Computed values

Calculations on the point defect Na_Al in YAG (Y3Al5O12) (on the 16a site with 6 O neighbours at a mean 1.92 Å) with DD-RSH-CAM yield a nearest-neighbor Na-O distance (charge state 0) of 2.09 angstrom, an off-center displacement of Na (charge state 0) of 0.28 angstrom, a nearest-neighbor Na-O distance (charge state -1) of 2.16 angstrom and an off-center displacement of Na (charge state -1) of 0.08 angstrom.